According to HSE, a •N≡Ga3 dangling bond with an added F, near the interface of SiO2 on polar-face Al0.25Ga0.75N (1.1 Å into the Al0.25Ga0.75N from interface 2, the N face, (000-1), of Al0.25Ga0.75N against SiO2) (remark: one site in one model; a lower structure may be missing; the passivant doesn't stay bonded at the defect; the defect moves or rebonds away from this site; a nearby site is lower; a lower state of another sort isn't counted; this method missed its lab check) has an E(0/-1) − E_V, with E_V of Al0.25Ga0.75N of 1.43 eV.